Compound, Space group, Case, Theory, Remark, Result
SrV4O10, P-1, -, r2SCAN+U, -, calculated band gap 1.21 eV
Y6Se5, C2/m, "(001) face, terminated by 2 Se over 3 Y and, on the other side, terminated by 3 Y over 3 Se", r2SCAN+rVV10, -, avg. surface energy γs 1.19 J/m²; average isotropic surface stress (positive = tensile) 0.9 N/m
MgTiN2, R-3m, missing N atom, r2SCAN with HSE06 band edges, "further charges may be stable; By its imaginary polar vibration the perfect crystal would distort at 0 K, and these numbers are for the undistorted form", unpaired electron count at charge +3 0.00; unpaired electron count at charge +2 1
ZrO2, Pca21, "N on O's site, site 4a at 0.13 0.43 0.36", DFT-HSE06, further charges may be stable, emission FWHM at 300 K for electron capture in charge state 0 0.68 eV
YGe, I41/amd, "(101) face, terminated by Y over Ge and Y", DFT-r2SCAN, -, "shift of the outer Y atoms toward the vacuum, relative to the slab midplane -0.18 angstrom"
Zn2GaPN4, I-4, "N-on-Zn antisite, 2a site at (0, 0, 0)", r2SCAN with HSE06 band edges, further charges may be stable, zero-phonon transition energy for electron capture by the q = +1 defect 2.35 eV; relaxation energy for electron capture in charge state +1 0.76 eV; average phonon energy for electron capture in charge state +1 70 meV; lower-bound Huang-Rhys factor for capture of an electron by the defect with charge +1 10.9; classical barrier for nonradiative electron capture in the +1 charge state 0.82 eV; peak photon energy emitted if electron capture by the +1 charge state is radiative 1.58 eV
sulvanite-type copper tantalum sulfide, -, "(110) face, terminated by half a plane of Cu2S2 over CuTaS2, from the bulk band edges", DFT-HSE06, -, valence band maximum below the vacuum level 5.50 eV
Y2S3, Pnma, "F on S's site, site 4c at 0.27 0.25 0.19, in the growth that favours it most", r2SCAN with HSE06 band edges, -, "formation energy (charge +1, Fermi level at VBM) -1.15 eV; formation energy (charge 0, Fermi level at VBM) 0.28 eV"
SnO0.061Se1.939, P-3m1, random-alloy phase, r2SCAN+rVV10, -, ⟨dNN(Sn–Se)⟩ 2.71 angstrom; ⟨dNN(Sn–O)⟩ 2.17 angstrom
La2BiN, P4/nmm, "(001) face, terminated by La over Bi", r2SCAN+rVV10, -, isotropic surface stress f (tensile positive) 0.5 N/m
K2NpI6, R-3, -, r2SCAN+rVV10, -, interlayer spacing in the crystal 6.60 angstrom; shortest interatomic distance between layers 4.07 angstrom
CdGa4Sb4Se, R3m, Se vacancy, r2SCAN+rVV10 with HSE06 band edges, -, zero-phonon transition energy for hole capture by the q = -1 defect 0.64 eV; E_rel (h⁺ capture at q = -1) 0.30 eV; mean phonon energy ħω for hole capture at q = -1 9 meV; lower bound on the HR factor for hole capture at charge -1 32.2; classical activation energy for non-radiative capture of a hole by the defect with charge -1 0.09 eV; luminescence peak if a centre of charge -1 captures a hole radiatively 0.33 eV
ZnPdGaO4, C2/m, "(11-1) face, terminated by Zn over 2 O and, on the other side, terminated by PdGaO4 over Zn", DFT-r2SCAN, -, avg. surface energy γs 0.90 J/m²; average isotropic surface stress (positive = tensile) 1.6 N/m
BaMg2Sb2, P-3m1, "K incorporated on the Ba sublattice, under the most favorable growth conditions for the defect", r2SCAN+rVV10 with HSE06 band edges, -, formation energy with the Fermi level at midgap -0.14 eV
6H-ZnS, P63mc, "P on S's site, site 2b at 1/3 2/3 0.29", r2SCAN with HSE06 band edges, -, unpaired electron count at charge +2 1; unpaired electron count at charge +1 0.00; unpaired electron count at charge 0 1; unpaired electron count at charge -1 0.00
RbSbO2, C2/c, "(110) face, terminated by Rb over O, from the bulk band edges", DFT-r2SCAN, -, valence band maximum below the vacuum level 3.33 eV